First-principles data

* an extra W atom in amorphous Si3N4, charge +1, mean over cells: DD-PBE0 on r²SCAN geometries (remark: not checked against measurements; a learned potential made the glass; charge or spin leaves the guest in some cells; an electronic state is unsure; a saddle is unconfirmed; the guest binds to a flaw of the glass in some cells; the glass settles at the lowest site, which raises the barrier) migration barrier over 10 Å from the lowest-energy site 5.01 eV
* Al-N bond cleavage of Al(NH2)2(NH3)-NHAl(NH2)2(NH3) by aqueous H2O2 on a path conserving the O-O bond of H2O2, with Al(NH2)2(NH3)-NHAl(NH2)2(NH3) a cluster model of AlN, 3 further explicit waters, etchant at 1 mol/L, a path on which the metal first binds the new group: r²SCAN-D4/SMD//B3LYP-D4 (remark: this method missed its lab check; the change with temperature is unreliable; the metal has fewer neighbors than in many solids, so may react far more easily than its film; the metal may hold too few waters; ωB97M-V's barriers on metals are below measured ones; forms with a further bridge, which can be much lower, were left out) base-10 logarithm of the per-bond Eyring rate in s⁻¹ at 80 °C and an etchant concentration of 1 mol L⁻¹ 5.0
* a single Mo adatom on Co(0001) with a quarter monolayer of I: RPBE (remark: not checked against measurements; the adatom is metastable, as it's lower once it enters or rearranges the surface; it may sink or react before it hops; it has partly or wholly broken a bond of the surface; functionals disagree on its spin; the added element's arrangement is assumed) ΔE_hop, easy direction 0.199 eV
* bare wurtzite ZnO(10-10), C atom (in C9H21O3Ti; bonded to H, O and 2 C; C-O 1.42 Å, C-C 1.52 Å) of the adsorbed product of the step Ti(OiPr)4 → Ti(OiPr)3* + OiPr*, coverage 0.75 per nm²: HSE06 ΔSCF on r²SCAN+rVV10 geometries (remark: its lab check passed, but had no case like this; the product may have lower forms) binding energy Eb of the carbon 1s level with respect to the vacuum level of the surface without adsorbates (calibrated to one measured line) 292.51 eV
* clean Ti(0001) surface, C atom (in C2H5S; bonded to 3 H and C) of reacted EtSH (split into C2H5S (on Ti) and H (on Ti)), coverage 0.84 per nm²: PBEsol ΔSCF on r²SCAN+rVV10 geometries (remark: not checked against measurements; other products may be lower) core-level C 1s binding-energy shift (relative to C bonded to 3 H and C in gaseous EtSH, after adding the adsorbate-free surface's work function) -1.17 eV
* gaseous Cr(C6H6)(CO)3, name: (benzene)tricarbonylchromium: PBE0-D3(BJ)//ωB97X-D3(BJ) (remark: not checked against measurements; the double hybrid and the other functionals disagree; an electronic state is unsure) vertical IE 7.30 eV
* T-phase (P42/nmc) Hf0.5Zr0.5O2 (101) film with 6 layers of metal ions and vacuum on both sides, indexed on a 3.6 × 3.6 × 5.2 Å cell, Hf and Zr in alternate planes, bare, doped with 2 Nd for Hf and 1 O vacancy per 45 Å² cell, dopants in the second cation layer: r²SCAN on r²SCAN+rVV10 geometries (remark: the same calculation in r2SCAN+rVV10 missed its lab check; the doped film is only metastable; includes the doped film's leaving its phase with the dopants in the middle) segregation energy relative to the film midplane, with E_seg < 0 meaning segregation is favourable -0.070 eV per Nd
* prereaction complex for the ligand exchange Nb(CH3)2Cl3(g) + Al(CH3)3(g) → Nb(CH3)3Cl2(g) + Al(CH3)2Cl(g), singlet: PBE0-D3(BJ)//ωB97X-D3(BJ) (remark: not checked against measurements) enthalpy minus the summed enthalpies of the isolated reactants, all at 298 K -33.0 kJ mol⁻¹
* lone vanadium atom on a free-standing one-layer 1H-WSe2 membrane with a small pore of two neighbouring missing Se columns, where it lands: r²SCAN+rVV10 QB(V) 0.75 e, μ_V (Hirshfeld) 0.60 Bohr magnetons, total spin moment of the cell 1 Bohr magnetons, r_min(V–W) 2.45 Å, r_min(V–Se) 2.56 Å
* amorphous SiO2 surface with an F coverage of 4.1 nm⁻², etch step (*O)SiF3 + CF3(g) → *OCF3 + SiF3(g) (CF3• breaking the last Si-O back bond, from the O side; once the site has reacted with 1 HF), at a site where one Si atom starts bonded to F at 1.56, F at 1.56, F at 1.57, O at 1.60 Å, 1.45 nm² cell: r²SCAN+rVV10 (remark: one patch of a glass that a learned potential made; one site of one small amorphous model; the surface is metastable, as it has a lower form) length of the newly formed O-C bond in the product 1.34 Å
* HfO2 (space group Pca2_1), Ti dopant on a Hf site, charge +1, spin 1/2, about C1 symmetry, nucleus: Hf with 7 O at 2.09 to 2.23 Å, 2.13 Å from the atom with the most spin: PBEsol on HSE06 geometries (remark: a lower, rearranged state exists; the electron may be partly the host's own) net unpaired spin inside the atomic Voronoi polyhedron -0.006 electrons
* clean InP (110), reaction Mg (adatom) + In (top layer) → Mg (top layer) + In (adatom) (incorporation of an adatom), 1.47 nm² cell: r²SCAN+rVV10 q_Bader(Mg adatom) 1.42 e, net Bader charge of the top-layer Mg atom 1.59 e